rev-vdW-DF2 gives H transfer to the surface (Si3H8* → SiH3SiHSiH3* + H*) on the Si-terminated NbSi2(10-12) slab with a preadsorbed I layer of 5.2 atoms nm⁻² (A = 1.53 nm²) (remark: this method missed its lab check on clean surfaces' barriers; the layer rearranges into a higher form than its reference, and a lower one may exist; it binds differently on the clean surface) a difference in gas-referenced transition-state energy between the covered and clean surfaces (covered − clean) of 1.17 eV.
LC-ωPBE-D3(BJ)/SMD//B3LYP-D4 gives the aqueous cleavage of the Si-N bond of Si(NHSiH3)2(NH2)-NH2 (a cluster model of silicon nitride) by F⁻ with NH4⁺ (3 further explicit waters, etchant at 1 mol/L, its parts already together, associative path) (remark: this method missed its lab check; ωB97M-V's Si-N barriers are far below those from measured etch rates) a Gibbs free energy of activation ΔG‡ at 25 °C for the greatest climb from the reactants or any previously reached minimum of 44.9 kJ/mol and a log10 of the Eyring rate constant per bond (s⁻¹) at 25 °C and 1 M preassociated etchant of 4.9.